dissociation of adsorbed MoO₂Br₂ into adsorbed MoO₂Br and Br on Zn-precovered Mo(110) (14.3 Zn atoms per nm²), A = 1.12 nm² by optB88-vdW//rev-vdW-DF2 (remark: the same calculation in rev-vdW-DF2 missed its lab check on clean surfaces' barriers; the barrier may be far too high, as the path may not begin at the reactant's lowest pose; DFT didn't follow the whole path; it binds differently on the clean surface) => ΔETS relative to the clean surface (gas-phase reference for both) 4.16 eV
dissociation of adsorbed COOH into adsorbed CO₂ and H on O-precovered Ru(0001) (11.8 O atoms per nm²), A = 1.02 nm² by r²SCAN+rVV10//rev-vdW-DF2 (remark: the same calculation in rev-vdW-DF2 missed its lab check on clean surfaces' barriers; it binds differently on the clean surface) => ΔETS relative to the clean surface (gas-phase reference for both) 1.31 eV